crystal  space group  theory  calculated energy gap [eV]
Fr₄CoO₄  C2/m  DFT-HSE06  2.46
YMgInSn  Pmmm  DFT-r2SCAN  0.00
francium chloride (FrCl)  Fm3̄m  DFT-HSE06  5.51
monoclinic Ba₂BiSbO₆  -  DFT-HSE06  2.81
C₅H₆OS  P2₁/c  DFT-HSE06  4.55
Ir₈In  I4/mmm  DFT-r2SCAN  0.00
BaPdSc₂Se₄  Cmcm  DFT-HSE06  1.06
Sr2MgReO6  I4/m  DFT-HSE06  0.84
Ni₉Al₂As  P4/mmm  DFT-r2SCAN  0.00
Ca₃NBr₃  P2₁/m  DFT-HSE06  3.74
LaEuCuS₃  Pnma  DFT-HSE06  1.16
Cu₃(SeO₃)₂I₂  C2/m  DFT-HSE06  2.13